DFT results

With DFT (r2SCAN), we obtain for Ti2Sn (Pnma) a 3d orbital population per Ti atom (occupied states) of 3.0, an occupied Ti 3d band centre relative to EF of -1.34 eV, a 5s orbital population per Sn atom (occupied states) of 1.4, an occupied Sn 5s band centre relative to EF of -8.11 eV, a 5p orbital population per Sn atom (occupied states) of 3.2 and an occupied Sn 5p band centre relative to EF of -3.04 eV.
Calculations on Ce2SiO4Te (Pbcm) with r²SCAN+U yield a 5d orbital population per Ce atom (occupied states) of 1.3, a barycentre of the filled part of the Ce 5d band referenced to the valence band edge Ev of -4.33 eV, a 4f orbital population per Ce atom (occupied states) of 1.2, a barycentre of the filled part of the Ce 4f band referenced to the valence band edge Ev of -0.40 eV, a 3p orbital population per Si atom (occupied states) of 0.9 and a barycentre of the filled part of the Si 3p band referenced to the valence band edge Ev of -6.45 eV.
With DFT (r2SCAN), we obtain for Fe4Ni15Rh (P4/mmm) a 3d orbital population per Fe atom (occupied states) of 6.6, an occupied Fe 3d band centre relative to EF of -3.79 eV, a 3d orbital population per Ni atom (occupied states) of 8.8, an occupied Ni 3d band centre relative to EF of -2.49 eV, a 4d orbital population per Rh atom (occupied states) of 8.4 and an occupied Rh 4d band centre relative to EF of -3.20 eV.
With DFT (r2SCAN), we obtain for NiCoS4 (P21/c) a 3d orbital population per Ni atom (occupied states) of 8.5, an occupied Ni 3d band centre relative to EF of -3.08 eV, a 3d orbital population per Co atom (occupied states) of 7.7, an occupied Co 3d band centre relative to EF of -2.12 eV, a 3p orbital population per S atom (occupied states) of 4.4 and an occupied S 3p band centre relative to EF of -5.10 eV.
With DFT (r2SCAN), we obtain for Mn2VAl (P4/mmm) a 3d orbital population per Mn atom (occupied states) of 5.7, an occupied Mn 3d band centre relative to EF of -2.89 eV, a 3d orbital population per V atom (occupied states) of 3.9, an occupied V 3d band centre relative to EF of -2.13 eV, a 3p orbital population per Al atom (occupied states) of 2.8 and an occupied Al 3p band centre relative to EF of -3.46 eV.
With DFT (r2SCAN), we obtain for Rh2VSi (I4/mmm) a 4d orbital population per Rh atom (occupied states) of 8.3, an occupied Rh 4d band centre relative to EF of -3.45 eV, a 3d orbital population per V atom (occupied states) of 3.8, an occupied V 3d band centre relative to EF of -2.28 eV, a 3p orbital population per Si atom (occupied states) of 2.9 and an occupied Si 3p band centre relative to EF of -4.65 eV.
Calculations on La2Pd3PtSb4 (P-4m2) with DFT (r2SCAN) yield a 5d orbital population per Pt atom (occupied states) of 9.1, an occupied Pt 5d band centre relative to EF of -3.47 eV, a 5s orbital population per Sb atom (occupied states) of 1.6, an occupied Sb 5s band centre relative to EF of -9.96 eV, a 5p orbital population per Sb atom (occupied states) of 3.4 and an occupied Sb 5p band centre relative to EF of -3.73 eV.
Calculations on uranium monobismuthide (Pm-3m) with r²SCAN+rVV10 yield a 6d orbital population per U atom (occupied states) of 2.6, a 5f orbital population per U atom (occupied states) of 3.0, an occupied U 5f band centre relative to EF of -0.61 eV, a 6s orbital population per Bi atom (occupied states) of 1.5, an occupied Bi 6s band centre relative to EF of -10.84 eV and a 6p orbital population per Bi atom (occupied states) of 3.2.
With DFT (r2SCAN), we obtain for Mg4SnS6 (Cc) a 5s orbital population per Sn atom (occupied states) of 1.1, a barycentre of the filled part of the Sn 5s band referenced to the valence band edge Ev of -8.24 eV, a 5p orbital population per Sn atom (occupied states) of 2.1, a 3p orbital population per S atom (occupied states) of 5.1 and a barycentre of the filled part of the S 3p band referenced to the valence band edge Ev of -1.77 eV.
Calculations on C8H12FeK2N12 (R-3) with r²SCAN+rVV10 yield a 2p orbital population per N atom (occupied states) of 3.9, a barycentre of the filled part of the N 2p band referenced to the valence band edge Ev of -4.50 eV, a 1s orbital population per H atom (occupied states) of 0.5 and a barycentre of the filled part of the H 1s band referenced to the valence band edge Ev of -8.48 eV.
Calculations on MgIr2B2 (Fddd) with DFT (r2SCAN) yield a 5d orbital population per Ir atom (occupied states) of 8.0, an occupied Ir 5d band centre relative to EF of -3.86 eV, a 2p orbital population per B atom (occupied states) of 2.6 and an occupied B 2p band centre relative to EF of -4.48 eV.
With DFT (r2SCAN), we obtain for Na2PaIrO6 (C2/m) a 2p orbital population per O atom (occupied states) of 4.8 and an occupied O 2p band centre relative to EF of -3.60 eV.
With r²SCAN+rVV10, we obtain for ordered MgSnAs1.5P0.5 (C2) a 5s orbital population per Sn atom (occupied states) of 1.3, a barycentre of the filled part of the Sn 5s band referenced to the valence band edge Ev of -7.84 eV, a 5p orbital population per Sn atom (occupied states) of 2.2, a 4s orbital population per As atom (occupied states) of 1.7, a barycentre of the filled part of the As 4s band referenced to the valence band edge Ev of -10.30 eV and a 4p orbital population per As atom (occupied states) of 4.1.
Calculations on Ba7Cu3 (P63mc) with DFT (r2SCAN) yield a 5p orbital population per Ba atom (occupied states) of 6.0, an occupied Ba 5p band centre relative to EF of -14.51 eV, a 3d orbital population per Cu atom (occupied states) of 9.9 and an occupied Cu 3d band centre relative to EF of -2.75 eV.
With DFT (r2SCAN), we obtain for cesium tetrafluoroaluminate (I4/mcm) a 5p orbital population per Cs atom (occupied states) of 5.9, a barycentre of the filled part of the Cs 5p band referenced to the valence band edge Ev of -4.15 eV, a 3p orbital population per Al atom (occupied states) of 0.5, a barycentre of the filled part of the Al 3p band referenced to the valence band edge Ev of -3.61 eV, a 2p orbital population per F atom (occupied states) of 5.7 and a barycentre of the filled part of the F 2p band referenced to the valence band edge Ev of -1.74 eV.
With DFT (r2SCAN), we obtain for ordered Hf0.5Zr0.5N (R-3m) a 5d orbital population per Hf atom (occupied states) of 2.3, an occupied Hf 5d band centre relative to EF of -4.93 eV, a 4d orbital population per Zr atom (occupied states) of 2.5, an occupied Zr 4d band centre relative to EF of -4.09 eV, a 2p orbital population per N atom (occupied states) of 4.1 and an occupied N 2p band centre relative to EF of -5.62 eV.